Simulation summary

Formula  Case  Functional  Remark  Result
the aqueous cleavage of the In-O bond of In(OH)2(H2O)-OZn(OH)(H2O)2 (a cluster model of an oxide of In, Ga, Zn or Sn, such as IGZO or ITO) by F⁻  3 further explicit waters, etchant at 1 mol/L, a path on which the metal first binds the new group  PBE0-D3(BJ)/SMD//B3LYP-D4  this method missed its lab check; the change with temperature is unreliable; the metal has fewer neighbors than in many solids, so may react far more easily than its film; the metal may hold too few waters; ωB97M-V's barriers on metals are below measured ones; forms with a further bridge, which can be much lower, were left out  common logarithm of the transition-state theory (TST) rate per bond per second in 1 molar etchant at 80 °C 6.5
splitting of the silicon model compound SiH2(SiH3)-SiH3 at the Si-Si bond by the H2F3⁻ anion in water  3 additional explicit water molecules, 1 M etchant, associative mechanism  PBE0-D3(BJ)/SMD//B3LYP-D4  this method missed its lab check; the change with temperature is unreliable  common logarithm of the transition-state theory (TST) rate per bond per second in 1 molar etchant at 80 °C -4.4
aqueous scission of the scandium–oxygen bond in Sc(OH)F(H2O)-OSc(OH)2(H2O) (a molecular model for Sc2O3) by HF in the presence of H3O⁺  route starting with metal binding of the new group, in 1 M pre-associated etchant with 3 extra explicit solvent waters  LC-ωPBE-D3(BJ)/SMD//B3LYP-D4  this method missed its lab check; the change with temperature is unreliable; the metal has fewer neighbors than in many solids, so may react far more easily than its film; the metal may hold too few waters; ωB97M-V's barriers on metals are below measured ones; forms with a further bridge, which can be much lower, were left out  log10(k_Eyring/s⁻¹) per bond at 80 °C with 1 mol/L pre-associated etchant 5.8
oxidation of the Si–Ge bond in Si(OSiH3)3-GeH3 (a cluster model of SiGe beneath its native oxide) by HO2⁻ in aqueous solution  1 M etchant, +3 explicit H2O, multi-step oxidation  LC-ωPBE-D3(BJ)/SMD//B3LYP-D4  this method missed its lab check; the change with temperature is unreliable; ωB97M-V's barriers for Ge and SiGe are far above those from measured etch rates  common logarithm of the transition-state theory (TST) rate per bond per second in 1 molar etchant at 80 °C 2.3
aqueous cleavage of the Si-C bond of Si(OH)3-CH2SiH3 (a cluster model of SiC or SiCO) by water (helped by NH3)  3 additional explicit water molecules, 1 M etchant, associative mechanism  PBE0-D3(BJ)/SMD//B3LYP-D4  this method missed its lab check; the change with temperature is unreliable  common logarithm of the transition-state theory (TST) rate per bond per second in 1 molar etchant at 80 °C -8.3
the aqueous oxidation of the Ga-As bond of Ga(OH)2(H2O)-AsH2 (a cluster model of GaAs) by H2O2  2 further explicit waters, etchant at 1 mol/L, multistep oxidation  r²SCAN-D4/SMD//B3LYP-D4  this method missed its lab check; the change with temperature is unreliable; B3LYP-D4 and ωB97M-V disagree, so the saddle may be misplaced; the metal has fewer neighbors than in many solids, so may react far more easily than its film; the metal may hold too few waters; ωB97M-V's barriers on metals are below measured ones  common logarithm of the transition-state theory (TST) rate per bond per second in 1 molar etchant at 80 °C 4.1
the aqueous cleavage of the Si-Si bond of Si(SiH3)(PH2)(OH)-SiH3 (a cluster model of silicon with phosphorus) by F⁻  3 further explicit waters, etchant at 1 mol/L, associative path  DLPNO-CCSD(T)/CBS//B3LYP-D4 plus ωB97M-V/SMD solvation  this method missed its lab check; the change with temperature is unreliable  common logarithm of the transition-state theory (TST) rate per bond per second in 1 molar etchant at 80 °C 0.7
the aqueous cleavage of the Si-C bond of Si(OH)3-C(SiH3)3 (a cluster model of SiC or SiCO) by HF2⁻  3 further explicit waters, etchant at 1 mol/L, associative path  ωB97M-V/C-PCM//B3LYP-D4  this method missed its lab check; the change with temperature is unreliable  common logarithm of the transition-state theory (TST) rate per bond per second in 1 molar etchant at 80 °C -1.1
the aqueous cleavage of the Al-O bond of Al(OH)2(H2O)-OAl(OH)2(H2O) (a cluster model of Al2O3) by H2SO4  3 further explicit waters, etchant at 1 mol/L, its parts already together, a path on which the metal first binds the new group  PBE0-D3(BJ)/SMD//B3LYP-D4  this method missed its lab check; the change with temperature is unreliable; the metal has fewer neighbors than in many solids, so may react far more easily than its film; the metal may hold too few waters; ωB97M-V's barriers on metals are below measured ones; forms with a further bridge, which can be much lower, were left out  log10(k_Eyring/s⁻¹) per bond at 80 °C with 1 mol/L pre-associated etchant 3.5; log10(k_Eyring/s⁻¹) per bond at 160 °C with 1 mol/L pre-associated etchant 4.9
aqueous cleavage of the Si-Si bond of SiH(OH)-SiH2 in the ring SiH(OH)(SiH2)3 (a cluster model of amorphous silicon) by F⁻  3 additional explicit water molecules, 1 M etchant, associative mechanism  DLPNO-CCSD(T)/CBS//B3LYP-D4 plus ωB97M-V/SMD solvation  this method missed its lab check; the change with temperature is unreliable  common logarithm of the transition-state theory (TST) rate per bond per second in 1 molar etchant at 80 °C 5.0
the aqueous cleavage of the Si-N bond of SiF3-N(SiH3)2 (a cluster model of silicon nitride) by H3PO4  3 further explicit waters, etchant at 1 mol/L, associative path  r²SCAN-D4/SMD//B3LYP-D4  this method missed its lab check; the change with temperature is unreliable; ωB97M-V's Si-N barriers are far below those from measured etch rates  common logarithm of the transition-state theory (TST) rate per bond per second in 1 molar etchant at 80 °C 6.2; common logarithm of the transition-state theory (TST) rate per bond per second in 1 molar etchant at 160 °C 5.4
the aqueous cleavage of the Si-O bond of Si(OSiH3)3-OH (a cluster model of SiO2) by HF with H3PO4  3 further explicit waters, etchant at 1 mol/L, its parts already together, associative path  ωB97M-V/C-PCM//B3LYP-D4  this method missed its lab check; the change with temperature is unreliable  log10(k_Eyring/s⁻¹) per bond at 80 °C with 1 mol/L pre-associated etchant 1.6; log10(k_Eyring/s⁻¹) per bond at 160 °C with 1 mol/L pre-associated etchant 1.6
aqueous cleavage of the Si-O bond of C6H18O3Si3 (SMILES C[Si]1(C)O[Si](C)(C)[O:2][Si:1](C)(C)O1, between its mapped atoms) by water  neat H₂O, direct path not via an adduct, 3 added explicit H₂O  PBE0-D3(BJ)/SMD//B3LYP-D4  this method missed its lab check; the change with temperature is unreliable  decadic logarithm of the Eyring–Polanyi rate per bond in s⁻¹ at 80 °C in neat water -9.5; decadic logarithm of the Eyring–Polanyi rate per bond in s⁻¹ at 160 °C in neat water -7.2
aqueous cleavage of the B-N bond of B(OH)2-NHB(NH2)2 (a cluster model of boron nitride) by OH⁻  3 additional explicit water molecules, 1 M etchant, associative mechanism  ωB97M-V/C-PCM//B3LYP-D4  this method missed its lab check; the change with temperature is unreliable  common logarithm of the transition-state theory (TST) rate per bond per second in 1 molar etchant at 80 °C 2.0
Si–O bond cleavage at Si(OH)2-O in the Si(OH)2O(SiH2O)2 ring (a cluster model of strained SiO2) by H3PO4 in aqueous solution  3 additional explicit water molecules, 1 M etchant, associative mechanism  ωB97M-V/C-PCM//B3LYP-D4  this method missed its lab check; the change with temperature is unreliable  common logarithm of the transition-state theory (TST) rate per bond per second in 1 molar etchant at 80 °C -1.1; common logarithm of the transition-state theory (TST) rate per bond per second in 1 molar etchant at 160 °C -0.6
splitting of the silicon model compound SiH2(OH)-Si(SiH3)3 at the Si-Si bond by the HF2⁻ anion in water  3 additional explicit water molecules, 1 M etchant, associative mechanism  ωB97M-V/C-PCM//B3LYP-D4  this method missed its lab check; the change with temperature is unreliable  common logarithm of the transition-state theory (TST) rate per bond per second in 1 molar etchant at 80 °C 3.8
aqueous OH⁻ etch step that breaks the In-N bond of [In(OH)3-NH2]⁻ (model cluster for InN in caustic solution)  with 3 extra water molecules treated explicitly, 1 mol L⁻¹ etchant, via hydrolysis  r²SCAN-D4/SMD//B3LYP-D4  this method missed its lab check; the change with temperature is unreliable; continuum solvation is poor at so high a charge; the metal has fewer neighbors than in many solids, so may react far more easily than its film; the metal may hold too few waters; ωB97M-V's barriers on metals are below measured ones  common logarithm of the transition-state theory (TST) rate per bond per second in 1 molar etchant at 80 °C 9.4
the aqueous cleavage of the Ge-O bond of Ge(OH)3-OGe(OH)3 (a cluster model of GeO2) by acid hydrolysis with H3O⁺  3 further explicit waters, etchant at 1 mol/L, associative path  PBE0-D3(BJ)/SMD//B3LYP-D4  this method missed its lab check; the change with temperature is unreliable; probably too high, as the hydronium must stay beside the bond  common logarithm of the transition-state theory (TST) rate per bond per second in 1 molar etchant at 80 °C 3.1; common logarithm of the transition-state theory (TST) rate per bond per second in 1 molar etchant at 160 °C 2.8
the aqueous cleavage of the Si-O bond of Si(OH)2(O⁻)-OSiH3 (a cluster model of SiO2 in an alkali) by H3PO4  3 further explicit waters, etchant at 1 mol/L, associative path  r²SCAN-D4/SMD//B3LYP-D4  this method missed its lab check; the change with temperature is unreliable  common logarithm of the transition-state theory (TST) rate per bond per second in 1 molar etchant at 80 °C 3.2; common logarithm of the transition-state theory (TST) rate per bond per second in 1 molar etchant at 160 °C 4.7
Si–Si oxidation by HO2⁻(aq) in silicon modeled as the SiH2(OH)-Si(SiH3)3 cluster  1 M etchant, +3 explicit H2O, multi-step oxidation  PBE0-D3(BJ)/SMD//B3LYP-D4  this method missed its lab check; the change with temperature is unreliable  common logarithm of the transition-state theory (TST) rate per bond per second in 1 molar etchant at 80 °C 6.1
Si–Cl bond cleavage by OH⁻ in aqueous solution in the Si(OSiH3)2(OH)-Cl cluster model of SiO2 with residual Cl  extra explicit H2O: 3, etchant: 1 mol/L, pathway: direct, no adduct  r²SCAN-D4/SMD//B3LYP-D4  this method missed its lab check; the change with temperature is unreliable  common logarithm of the transition-state theory (TST) rate per bond per second in 1 molar etchant at 80 °C 5.6
the aqueous cleavage of the Si-O bond of Si(OH)3-OSiH3 (a cluster model of SiO2) by H3PO4  3 further explicit waters, etchant at 1 mol/L, associative path  PBE0-D3(BJ)/SMD//B3LYP-D4  this method missed its lab check; the change with temperature is unreliable  common logarithm of the transition-state theory (TST) rate per bond per second in 1 molar etchant at 80 °C 1.0; common logarithm of the transition-state theory (TST) rate per bond per second in 1 molar etchant at 160 °C 1.1
reaction of the silicon oxynitride model cluster SiF3-OSi(NH2)3 with HF and H3O⁺ in water to break the Si–O bond  explicit solvation by 3 extra waters, 1 molar etchant in preassociated form, associative channel  r²SCAN-D4/SMD//B3LYP-D4  this method missed its lab check; the change with temperature is unreliable  log10(k_Eyring/s⁻¹) per bond at 80 °C with 1 mol/L pre-associated etchant 7.6
aqueous cleavage of the Si-O bond of Si(CH3)3-OSi(OH)3 (a cluster model of a silylated oxide or low-k film) by HF2⁻ with NH4⁺  direct reaction with 1 M pre-associated etchant without forming an adduct, 3 extra explicit solvent waters  PBE0-D3(BJ)/SMD//B3LYP-D4  this method missed its lab check; the change with temperature is unreliable  log10(k_Eyring/s⁻¹) per bond at 80 °C with 1 mol/L pre-associated etchant -1.2